DFT results

KNa4Cl5 in #166 by the Bethe-Salpeter equation (on r²SCAN's bands) → E_b^BSE (lowest singlet exciton) 0.978 eV, splitting between the lowest singlet and the lowest bright exciton 0.000 meV, E(first non-dark singlet) − E(S_1) 0.000 meV, total oscillator strength f_tot of the first bright exciton 3.81 per nm³, f_osc (first bright exciton, optimal polarization) 11.4 per nm³, ΔE_ST 137.0 meV